Calculated properties

monoclinic ordered Hf$_{0.6}$Zr$_{0.4}$N (Cm, monoclinic), neutral hafnium monovacancy (site 2 of 3), relative to the pure elements, supercell of 30 atoms
functional: PBEsol
energy of formation: 3.22 eV